Simulation summary

- bilayer of GaSe-type Ga2SSe (Se-Ga-Ga-S from the bottom) on ZrS2 with its upper layer shifted 1/6 of the cell's long diagonal from AbC CaaC stacking, bottom-to-top lettering, capital letters mark anions, one common strained lattice for all layers, AbC AbbA registry at 1/3: r²SCAN+rVV10 (remark: not checked against measurements) energy relative to AbC AbbA stacking 43.67 meV per unit cell, van der Waals gap (distance between facing atomic planes) 3.469 Å, electrostatic potential offset between vacuum plateaus (top minus bottom) -94.6 mV
- a parallel bilayer of GaSe-type AlSe on HfSe2 with its upper layer shifted 1/6 of the cell's long diagonal from AbC CaaC stacking, sites lettered from the bottom, anions in capitals, strained to a common lattice, AbC AbbA is at 1/3: r²SCAN+rVV10 (remark: not checked against measurements) energy relative to AbC AbbA stacking 44.48 meV per unit cell, van der Waals gap (distance between facing atomic planes) 3.578 Å, electrostatic potential offset between vacuum plateaus (top minus bottom) 101.8 mV
- bilayer of GaSe-type GaInSe2 (Se-In-Ga-Se from the bottom) on ZrSe2 in AbC CaaC stacking, stacking listed bottom to top, anions in uppercase, layers strained to a common in-plane lattice constant: r²SCAN+rVV10 (remark: not checked against measurements) energy relative to AbC AbbA stacking 75.79 meV per unit cell, van der Waals gap (distance between facing atomic planes) 3.747 Å, electrostatic potential offset between vacuum plateaus (top minus bottom) 363.8 mV
- bilayer of GaSe-type GaInSe2 (Se-In-Ga-Se from the bottom) on SnSe2 in AbC BccB stacking, stacking listed bottom to top, anions in uppercase, layers strained to a common in-plane lattice constant: rev-vdW-DF2 (remark: not checked against measurements; sensitive to the choice of valence shells) energy relative to AbC AbbA stacking 8.24 meV per unit cell, van der Waals gap (distance between facing atomic planes) 3.066 Å
- parallel bilayer of GaSe-type AlSe on SnS2 in AbC CaaC stacking, stacking listed bottom to top, anions in uppercase, layers strained to a common in-plane lattice constant: HSE06-D3(BJ) on r²SCAN+rVV10 geometries (remark: not checked against measurements; sensitive to the layer spacing, which this method didn't relax) energy relative to AbC AbbA stacking 103.99 meV per unit cell
- parallel bilayer of GaSe-type AlSe on PtSe2 in AbC CaaC stacking, stacking listed bottom to top, anions in uppercase, layers strained to a common in-plane lattice constant: HSE06-D3(BJ) on r²SCAN+rVV10 geometries (remark: not checked against measurements; sensitive to the layer spacing, which this method didn't relax) energy relative to AbC AbbA stacking 126.34 meV per unit cell
- bilayer of GaSe-type GaInS2 (S-In-Ga-S from the bottom) on SnS2 in AbC CaaC stacking, stacking listed bottom to top, anions in uppercase, layers strained to a common in-plane lattice constant: LDA (remark: not checked against measurements) energy relative to AbC AbbA stacking 65.03 meV per unit cell, van der Waals gap (distance between facing atomic planes) 3.612 Å, electrostatic potential offset between vacuum plateaus (top minus bottom) 382.0 mV